We ran r2SCAN+rVV10 on AgSb2TeS3 (R-3m) and found that its average interband ε₂ between 800 and 2500 nm is 5.0.
We ran r²SCAN on Ba₃CaPd₈ (R3m) and found that its average interband ε₂ between 800 and 2500 nm is 21.
We ran r²SCAN on PdNb₄Se₈ (P6₃/mmc) and found that its average interband ε₂ between 800 and 2500 nm is 15.
We ran r²SCAN on IrPd₃Pt₄ (I4/mmm) and found that its average interband ε₂ between 800 and 2500 nm is 80.
We ran r²SCAN on Ti₂MoC₂ (C2/m) and found that its average interband ε₂ between 800 and 2500 nm is 36.
When HfTiSn (P63/mmc) is calculated with r²SCAN, the average interband ε₂ between 800 and 2500 nm is 46.
When ZrGe₂ (Fddd) is calculated with r²SCAN, the average interband ε₂ between 800 and 2500 nm is 32.
We ran r²SCAN on La₂Co₃Si (R3̄m) and found that its average interband ε₂ between 800 and 2500 nm is 37.
We ran r²SCAN on La4RuCu3 (P4/mmm) and found that its average interband ε₂ between 800 and 2500 nm is 36.
We ran r²SCAN on Ti₂AuN (Cmcm) and found that its average interband ε₂ between 800 and 2500 nm is 40.
When LaNiPdSbAs (P4/nmm) is calculated with r²SCAN, the average interband ε₂ between 800 and 2500 nm is 29.
We ran r²SCAN on TiRh₆Zn₅ (Cmmm) and found that its average interband ε₂ between 800 and 2500 nm is 31.
We ran r²SCAN on Mg₃Pd₂Au₂ (C2/m) and found that its average interband ε₂ between 800 and 2500 nm is 32.
When PbLaPaO2 (I4mm) is calculated with r²SCAN, the average interband ε₂ between 800 and 2500 nm is 12.
We ran r²SCAN on La4Ir3 (C2/m) and found that its average interband ε₂ between 800 and 2500 nm is 23.
When NbNiB (Cmcm) is calculated with r²SCAN, the average interband ε₂ between 800 and 2500 nm is 38.